- Nb4ZnC2S [P-6m2]: r²SCAN absorption cross section per unit volume of a small sphere in water from 400 to 700 nm 15 μm²/μm³, absorption cross section per unit volume of a small sphere in water from 700 to 1350 nm 4.2 μm²/μm³
- trigonal Rb<sub>3</sub>Sr(BO<sub>3</sub>)<sub>2</sub> [P-3m1]: r²SCAN absorption cross section per unit volume of a small sphere in water from 400 to 700 nm 0.07 μm²/μm³, absorption cross section per unit volume of a small sphere in water from 700 to 1350 nm 6.0 μm²/μm³
- TmNi4Cd [F-43m]: r²SCAN absorption cross section per unit volume of a small sphere in water from 400 to 700 nm 22 μm²/μm³, absorption cross section per unit volume of a small sphere in water from 700 to 1350 nm 4.0 μm²/μm³
- trigonal PdPt<sub>2</sub>Sn<sub>6</sub> [P-3m1]: r²SCAN absorption cross section per unit volume of a small sphere in water from 400 to 700 nm 14 μm²/μm³, absorption cross section per unit volume of a small sphere in water from 700 to 1350 nm 5.8 μm²/μm³
- rhombohedral BiZnF<sub>6</sub> [R-3]: r²SCAN absorption cross section per unit volume of a small sphere in water from 400 to 700 nm 12 μm²/μm³, absorption cross section per unit volume of a small sphere in water from 700 to 1350 nm 4.4 μm²/μm³
- hexagonal Sc<sub>3</sub>NiPt<sub>2</sub>Sn<sub>3</sub> [P-62m]: r²SCAN absorption cross section per unit volume of a small sphere in water from 400 to 700 nm 12 μm²/μm³, absorption cross section per unit volume of a small sphere in water from 700 to 1350 nm 3.7 μm²/μm³
- CuAu8In2 [Immm]: r²SCAN absorption cross section per unit volume of a small sphere in water from 400 to 700 nm 24 μm²/μm³, absorption cross section per unit volume of a small sphere in water from 700 to 1350 nm 1.7 μm²/μm³
- orthorhombic AgAu<sub>6</sub>Al<sub>2</sub> [Amm2]: r²SCAN absorption cross section per unit volume of a small sphere in water from 400 to 700 nm 19 μm²/μm³, absorption cross section per unit volume of a small sphere in water from 700 to 1350 nm 3.1 μm²/μm³
- orthorhombic Pt<sub>2</sub>InSn [Pmmn]: r²SCAN absorption cross section per unit volume of a small sphere in water from 400 to 700 nm 18 μm²/μm³, absorption cross section per unit volume of a small sphere in water from 700 to 1350 nm 7.3 μm²/μm³
- tetragonal CaCoBN [P4/nmm]: r²SCAN absorption cross section per unit volume of a small sphere in water from 400 to 700 nm 22 μm²/μm³, absorption cross section per unit volume of a small sphere in water from 700 to 1350 nm 11 μm²/μm³
- tetragonal Y<sub>2</sub>MgRh<sub>4</sub>As<sub>3</sub> [P-4m2]: r²SCAN absorption cross section per unit volume of a small sphere in water from 400 to 700 nm 16 μm²/μm³, absorption cross section per unit volume of a small sphere in water from 700 to 1350 nm 6.8 μm²/μm³
- trigonal LaSc<sub>3</sub>Al<sub>8</sub> [P3m1]: r²SCAN absorption cross section per unit volume of a small sphere in water from 400 to 700 nm 12 μm²/μm³, absorption cross section per unit volume of a small sphere in water from 700 to 1350 nm 4.5 μm²/μm³
- Hf2TaRu5Si2 [P4/mbm]: r²SCAN absorption cross section per unit volume of a small sphere in water from 400 to 700 nm 7.0 μm²/μm³, absorption cross section per unit volume of a small sphere in water from 700 to 1350 nm 2.9 μm²/μm³
- orthorhombic Ti<sub>2</sub>NbIn [Cmcm]: r²SCAN absorption cross section per unit volume of a small sphere in water from 400 to 700 nm 13 μm²/μm³, absorption cross section per unit volume of a small sphere in water from 700 to 1350 nm 5.2 μm²/μm³
- La2ScAlO [P4/mmm]: r²SCAN absorption cross section per unit volume of a small sphere in water from 400 to 700 nm 18 μm²/μm³, absorption cross section per unit volume of a small sphere in water from 700 to 1350 nm 5.2 μm²/μm³
- rhombohedral La<sub>8</sub>Sb<sub>4</sub>AsTe<sub>3</sub> [R-3m]: r2SCAN+rVV10 absorption cross section per unit volume of a small sphere in water from 400 to 700 nm 10 μm²/μm³, absorption cross section per unit volume of a small sphere in water from 700 to 1350 nm 10 μm²/μm³
- monoclinic Sc<sub>2</sub>Pd<sub>2</sub>Ga<sub>3</sub>Al [Cm]: r²SCAN absorption cross section per unit volume of a small sphere in water from 400 to 700 nm 17 μm²/μm³, absorption cross section per unit volume of a small sphere in water from 700 to 1350 nm 5.5 μm²/μm³
- tetragonal Y<sub>2</sub>OS [P4/nmm]: r²SCAN absorption cross section per unit volume of a small sphere in water from 400 to 700 nm 35 μm²/μm³, absorption cross section per unit volume of a small sphere in water from 700 to 1350 nm 7.8 μm²/μm³
- monoclinic Ir<sub>4</sub>Sn<sub>3</sub>Ge [Pm]: r²SCAN absorption cross section per unit volume of a small sphere in water from 400 to 700 nm 17 μm²/μm³, absorption cross section per unit volume of a small sphere in water from 700 to 1350 nm 6.0 μm²/μm³
- orthorhombic Mg<sub>2</sub>RhIn<sub>5</sub> [Cmcm]: r²SCAN absorption cross section per unit volume of a small sphere in water from 400 to 700 nm 9.7 μm²/μm³, absorption cross section per unit volume of a small sphere in water from 700 to 1350 nm 2.4 μm²/μm³
- orthorhombic Sc<sub>2</sub>HfCu<sub>3</sub> [Cmmm]: r²SCAN absorption cross section per unit volume of a small sphere in water from 400 to 700 nm 23 μm²/μm³, absorption cross section per unit volume of a small sphere in water from 700 to 1350 nm 8.7 μm²/μm³
- Y4CoRh3 [P4/mmm]: r²SCAN absorption cross section per unit volume of a small sphere in water from 400 to 700 nm 21 μm²/μm³, absorption cross section per unit volume of a small sphere in water from 700 to 1350 nm 6.4 μm²/μm³
- tetragonal SrAg<sub>2</sub>As<sub>2</sub> [I4/mmm]: r²SCAN absorption cross section per unit volume of a small sphere in water from 400 to 700 nm 12 μm²/μm³, absorption cross section per unit volume of a small sphere in water from 700 to 1350 nm 7.2 μm²/μm³
- orthorhombic Cu<sub>2</sub>SnO<sub>3</sub> [Imm2]: r²SCAN absorption cross section per unit volume of a small sphere in water from 400 to 700 nm 20 μm²/μm³, absorption cross section per unit volume of a small sphere in water from 700 to 1350 nm 11 μm²/μm³